- Al2Cu3Ag2 (C2/m): r2SCAN meta-GGA mean Ag–neighbor distance (13 nearest neighbors) 2.846 Å